Q: What does r²SCAN give for a 2D sheet of InSiTe<sub>3</sub> (biaxially strained in plane by -1.5%)?
A: The E<sub>vac</sub> − E<sub>VBM</sub> is 5.4 eV.

Q: What does GGA-PBEsol give for a 2D sheet of SnSe?
A: The E<sub>vac</sub> − E<sub>VBM</sub> is 4.2 eV.

Task: estimate the GGA-PBEsol result for a 2D sheet of ordered PbSe<sub>0.5</sub>Te<sub>0.5</sub> (keeping the Sn<sub>2</sub>SeTe lattice) (remark: doubtful).
Answer: E<sub>vac</sub> − E<sub>VBM</sub> 4.2 eV

Q: What does PBEsol+D3(BJ) give for a 2D sheet of SnS<sub>2</sub> (biaxially strained in plane by +1%)?
A: The E<sub>vac</sub> − E<sub>VBM</sub> is 6.8 eV.